Calculated properties

* Al₃InTe₄ in I-42m, #121: LDA ΔHf -0.11 eV/atom
* CsKBr₂ in R-3m, #166: HSE volume per atom 43.0 Å3/atom
* Cd₃Mn₃Se₄Te₂ in P3m1, #156, using the Mg₃Mn₃Se₄Te₂ cell parameters: PBEsol+DMFT largest local d moment surviving at long times in the paramagnet 4.817 μB, maximum instantaneous local moment of a d shell 4.835 μB
* Zn₃Cd₂In₂S₈ in F222, #22: r²SCAN+SOC volume per atom 23.2 Å3/atom